Formula & System & Theory & Remark & Gibbs adsorption energy within the harmonic approximation at 200 °C and 10 Pa [eV] & Gibbs adsorption energy within the harmonic approximation at 300 °C and 10 Pa [eV] & Gibbs adsorption energy within the harmonic approximation at 400 °C and 10 Pa [eV] \\
\hline
SiHCl$_{3}$ adsorbed on Si-terminated IrSi(011) (axes b < a < c) & - & optB88-vdW//rev-vdW-DF2 & the same calculation in rev-vdW-DF2 missed its lab check on binding energies & 0.63 & 0.86 & 1.10 \\
MoO$_{2}$Br$_{2}$/Mo(110) & - & optB88-vdW//rev-vdW-DF2 & the same calculation in rev-vdW-DF2 missed its lab check on binding energies & -3.94 & -3.65 & -3.37 \\
MoI$_{3}$ adsorbate on the Si termination of hexagonal MoSi$_{2}$(10-11) & - & RPBE//rev-vdW-DF2 & the same calculation in rev-vdW-DF2 missed its lab check on binding energies; the surface itself rearranges; some starts fell apart, so it may be short-lived & -1.07 & -0.77 & -0.47 \\
Al(CH$_{3}$)Br$_{2}$ adsorbed on the Al-terminated (110) surface of γ-TiAl & - & rev-vdW-DF2 & this method missed its lab check on binding energies; some starts fell apart, so it may be short-lived & -0.46 & -0.19 & 0.07 \\
SiI3OCH(CH3)2 adsorbed on Si/Ti-terminated C54-TiSi2(131) (axes a < b < c) & - & r2SCAN+rVV10//rev-vdW-DF2 & the same calculation in rev-vdW-DF2 missed its lab check on binding energies; an adsorbate has partly split; some starts fell apart, so it may be short-lived & -1.36 & -1.07 & -0.78 \\
Ni(dmap)2 adsorbed on Si-terminated NiSi2(111) & dmap: 1-dimethylamino-2-propoxide & rev-vdW-DF2 & this method missed its lab check on binding energies & -0.02 & 0.27 & 0.56 \\
CH3CH(CH3)NH2 adsorbed on Ni/Si-terminated NiSi(010) (axes b < a < c) & - & RPBE//rev-vdW-DF2 & the same calculation in rev-vdW-DF2 missed its lab check on binding energies & 0.65 & 0.91 & 1.16 \\
CH$_{3}$CHCHC(CH$_{3}$)O adsorbed on the Co/Si termination of CoSi$_{2}$(110) & - & r2SCAN+rVV10//rev-vdW-DF2 & the same calculation in rev-vdW-DF2 missed its lab check on binding energies & -0.89 & -0.58 & -0.27 \\
NH3 adsorbed on Si-terminated NbSi2(10-12) & - & rev-vdW-DF2 & this method missed its lab check on binding energies & 0.29 & 0.51 & 0.74 \\
SiO adsorbed on Si-terminated MnP-type RhSi(011) (axes b < a < c) & - & RPBE//rev-vdW-DF2 & the same calculation in rev-vdW-DF2 missed its lab check on binding energies & -1.16 & -0.91 & -0.66 \\
AlF$_{3}$/Ir(111) & - & optB88-vdW//rev-vdW-DF2 & the same calculation in rev-vdW-DF2 missed its lab check on binding energies & -0.03 & 0.22 & 0.46 \\
Al(C$_{2}$H$_{5}$)Cl$_{2}$ adsorbed on the Al/Ni termination of NiAl(110) & - & rev-vdW-DF2 & this method missed its lab check on binding energies & -0.31 & -0.04 & 0.23 \\
SiO adsorbed on the Co/Si termination of CoSi(100) & - & optB88-vdW//rev-vdW-DF2 & the same calculation in rev-vdW-DF2 missed its lab check on binding energies & -1.17 & -0.92 & -0.68 \\
Si$_{2}$H$_{6}$ on δ-Ni$_{2}$Si(100), Ni-terminated, in the b < a < c axis setting & - & optB88-vdW//rev-vdW-DF2 & the same calculation in rev-vdW-DF2 missed its lab check on binding energies & -1.42 & -1.14 & -0.86 \\
HCl adsorbed on Al/Rh-terminated RhAl(110) & - & optB88-vdW//rev-vdW-DF2 & the same calculation in rev-vdW-DF2 missed its lab check on binding energies; some starts fell apart, so it may be short-lived & 0.64 & 0.83 & 1.01 \\
molecularly adsorbed H(acac) on Ru(0001) & Hacac: acetylacetone (enol) & rev-vdW-DF2 & this method missed its lab check on binding energies & -0.30 & 0.01 & 0.32 \\
POF3 adsorbed on Rh(211) & - & optB88-vdW//rev-vdW-DF2 & the same calculation in rev-vdW-DF2 missed its lab check on binding energies; some starts fell apart, so it may be short-lived & 0.35 & 0.61 & 0.86 \\
N$_{2}$H$_{4}$ adsorbed on the N/Ti termination of TiN(100) & - & optB88-vdW//rev-vdW-DF2 & the same calculation in rev-vdW-DF2 missed its lab check on binding energies & 0.16 & 0.41 & 0.66 \\
C$_{2}$H$_{2}$* on Si-terminated TiSi(210) (cell axes b < c < a) & - & optB88-vdW//rev-vdW-DF2 & the same calculation in rev-vdW-DF2 missed its lab check on binding energies & -1.18 & -0.92 & -0.66 \\
CH$_{3}$I/Co(0001) & - & rev-vdW-DF2 & this method missed its lab check on binding energies & 0.15 & 0.37 & 0.58 \\
Al(N(CH3)2)3 adsorbed on Al-terminated θ-CuAl2(001) & - & optB88-vdW//rev-vdW-DF2 & the same calculation in rev-vdW-DF2 missed its lab check on binding energies & -1.27 & -0.97 & -0.66 \\